First-principles data

Task: estimate the r²SCAN result for PtPd2Ir (P4mm).
Answer: magnetic polarization J 0.17 T and spin polarization P at the Fermi energy 11 %

Task: estimate the r2SCAN+rVV10 result for Rb3AcNp2S6 (C2/m).
Answer: magnetic polarization J 0.26 T

Task: estimate the r²SCAN result for CoFe3As8 (P2/m).
Answer: magnetic polarization J 0.035 T and spin polarization P at the Fermi energy 7 %

Q: What does r²SCAN give for Be2MgPuH8 (P-3)?
A: The magnetic polarization J is 0.62 T and the spin polarization P at the Fermi energy is 100 %.

Q: What does r²SCAN give for Al2Cu2Sr3 (Pbcm)?
A: The magnetic polarization J is 0.017 T and the spin polarization P at the Fermi energy is 8 %.

Task: estimate the r2SCAN+rVV10 result for ULa3Rb3S8 (R-3m).
Answer: magnetic polarization J 0.049 T

Task: estimate the r2SCAN+rVV10 result for NpBe2KBr8 (R-3).
Answer: magnetic polarization J 0.13 T

Task: estimate the r²SCAN result for CuIrRhBa (R3m).
Answer: magnetic polarization J 0.12 T and spin polarization P at the Fermi energy -51 %